First-principles data

r2SCAN gives LaBiScAlO6 (R3) (remark: doubtful: it includes the strain energy of another functional's geometry) a mixing enthalpy with respect to R3 Bi2ScAlO6 and R3 La2ScAlO6 of 9.947 meV/atom.